Computed values

When a vacuum-separated Hf₀.₅Zr₀.₅O₂ (001) slab containing 6 cation layers and constructed from the monoclinic structure (space group P21/c) (Hf and Zr alternating plane by plane, 2 surface O swapped one-for-one for NH on each side of a cell of area 27 Å²) is calculated with r2SCAN+rVV10 (remark: not checked against measurements), the γ_surf (mean of both faces, relative to the crystal and free NH3 and H2O at 0 K) is 3.2 J m-2, the energy with respect to the bulk monoclinic (P21/c) phase and isolated NH₃ and H₂O molecules at 0 K is 876.5 meV per cation, the polymorph energy of the bulk from which the slab was cut, measured from the monoclinic (P21/c) bulk is 0.4 meV per cation and the E_sub per O replaced by NH (referenced to the clean slab, NH₃ consumed, H₂O formed, negative if favored) is 1.031 eV.

We ran LDA on r2SCAN+rVV10 geometries on an unsupported 8-cation-layer HfO₂ (100) slab cleaved from the tetragonal P42/nmc phase (Miller indices refer to a 3.6 × 3.6 × 5.2 Å cell, 1×2 supercell, clean surfaces) (remark: not checked against measurements; it may have no barrier to the lower form; only metastable) and found that its γ_surf (mean of both faces) is 1.8 J m-2, its energy difference E − Em (m: bulk monoclinic P21/c phase) is 634.7 meV per cation and its size of the vacuum-level shift from one face to the other is 0.44 eV.

We ran one-shot HSE06 on r2SCAN+rVV10 orbitals and geometries on a cubic-derived (Fm-3m) ZrO₂ (110) film with 7 layers of metal ions and vacuum on both sides (adsorbate-free, no symmetry breaking allowed) (remark: not checked against measurements; keeps its phase only while its symmetry is held) and found that its γ_surf (mean of both faces) is 1.5 J m-2 and its energy difference E − Em (m: bulk monoclinic P21/c phase) is 647.9 meV per cation.

We ran one-shot HSE06 on r2SCAN+rVV10 orbitals and geometries on a substrate-free film of 4 cation layers cut parallel to (0001) from a wurtzite-type GaN crystal (P63mc) (2×2 supercell, 3 F⁻ adsorbed on the positive surface and as many H⁺ on the negative surface per 35 Å² cell) (remark: not checked against measurements) and found that its γ_surf (mean of both faces, relative to the crystal and free HF at 0 K) is 0.2 J m-2 and its E_rel (refs. bulk P63mc WZ and free HF, 0 K) is 45.9 meV per cation.

We ran LDA on rescaled PBEsol geometries on the (335) surface of Ir in Fm-3m (unreconstructed, vicinal to (111)) (remark: not checked against measurements) and found that its γ_surf is 3.2 J m-2.

When a (110)-oriented surface of NiSi₂ in Fm3̄m is calculated with r2SCAN+rVV10//rev-vdW-DF2 (remark: not checked against measurements), the γ_surf is 1.5 J m-2.

When a free-standing (0001) film of 8 cation layers cut from α (corundum, R-3c) Al2O3 (indexed on a 4.8 × 4.8 × 13.0 Å cell, at +2% biaxial strain, bare) is calculated with r2SCAN+rVV10 (remark: not checked against measurements), the γ_surf (mean of both faces, relative to the equally strained crystal) is 1.9 J m-2, the energy relative to the bulk α (corundum, R-3c) phase without strain is 332.4 meV per cation, the energy of the equally strained crystal that it was cut from relative to the bulk α (corundum, R-3c) phase without strain is 31.6 meV per cation and the size of the vacuum-level shift from one face to the other is 0.01 eV.

When a (111)-oriented surface of AlIr in Pm3̄m (outer planes as cut: Ir/Al/Ir/Al at depths of 0.0/0.9/1.7/2.6 Å) is calculated with r2SCAN+rVV10//rev-vdW-DF2 (remark: not checked against measurements), the γ_surf (at mid-range chemical potentials) is 3.4 J m-2.